First-principles data

Task: estimate the GGA-PBEsol result for the C<sub>B</sub> defect in Co<sub>2</sub>NiB [C2, #5] (1-in-8 replacement).
Answer: lattice constant a 11.85 Å, lattice constant b 4.095 Å, lattice constant c 8.453 Å, mean distance from the doped site to its 9 nearest neighbours 2.123 Å and change in volume per atom -0.348 %

Q: What does r²SCAN give for La<sub>2</sub>Au<sub>7</sub>Al<sub>3</sub> [P2/m, #10]?
A: The lattice constant a is 5.805 Å, the lattice constant b is 4.473 Å and the lattice constant c is 9.332 Å.

Q: What does r²SCAN give for the Cl<sub>O</sub> defect in a sheet of NiO<sub>2</sub> (1-in-24 replacement)?
A: The lattice constant a is 2.789 Å, the height between the outermost atoms is 2.651 Å, the mean distance from the doped site to its 3 nearest neighbours is 2.310 Å and the change in area per atom is 1.150 %.

Task: estimate the r²SCAN result for the Mo<sub>Ni</sub> defect in ilmenite NiTiO<sub>3</sub> [R-3, #148] (1-in-8 replacement) (remark: not the ground state).
Answer: lattice constant a 5.042 Å, lattice constant c 13.84 Å, mean distance from the doped site to its 6 nearest neighbours 2.090 Å and change in volume per atom 1.545 %

Task: estimate the HSE result for Cs<sub>2</sub>BaSn<sub>2</sub>S<sub>4</sub> [C2/m, #12].
Answer: lattice constant a 18.55 Å, lattice constant b 4.213 Å, lattice constant c 8.880 Å, density 4.140 g/cm³, mean distance to the nearest neighbour 2.830 Å and β of the conventional cell 117.3 °

Task: estimate the r²SCAN result for Zn substituting for Cr (site 1 of 2) in MnCr2TiSe6 [R3] (1 in 6).
Answer: lattice constant a 6.415 Å, lattice constant c 17.50 Å, mean distance from the doped site to its 6 nearest neighbours 2.685 Å and change in volume per atom 0.584 %

Task: estimate the GGA-PBEsol result for Hg substituting for Tl in TlSnBr3 [R3c] (1 in 6).
Answer: lattice constant a 7.896 Å, lattice constant c 19.64 Å, mean distance from the doped site to its 6 nearest neighbours 3.695 Å and change in volume per atom -2.257 %

Q: What does r²SCAN give for the Pb<sub>Al</sub> defect (next to 6 Al, 2 Cu and 6 Ru) in Ru<sub>5</sub>CuAl<sub>6</sub> [C2/m, #12] (1-in-12 replacement)?
A: The lattice constant a is 7.416 Å, the lattice constant b is 12.71 Å, the lattice constant c is 4.224 Å, the mean distance from the doped site to its 14 nearest neighbours is 2.836 Å and the change in volume per atom is 3.242 %.